{"compound": "an O vacancy with added S near the interface of amorphous SiO2 on amorphous InGaZnO4", "system": "0.7 Å into the amorphous InGaZnO4 from interface 2", "method": "TASK", "remark": "one site in one model; one charge is only metastable; the glass itself may hold the carrier; the same calculation in HSE06 missed its lab check", "transition level above valence band of amorphous InGaZnO4 (+1/0) [eV]": -0.11}
{"compound": "interstitial-type O defect near the boundary of non-crystalline HfO2 on non-crystalline InGaZnO4", "system": "on the amorphous HfO2 side of interface 1 at 0.5 Å, 1 O + 1 Zn neighbours in the +2 state and 1 Hf + 1 In + 1 Zn in the -2 state", "method": "r²SCAN", "remark": "one site in one model; one charge is only metastable; its depth differs with its charge; the same calculation in HSE06 missed its lab check", "transition level above valence band of amorphous InGaZnO4 (0/-1) [eV]": 1.53}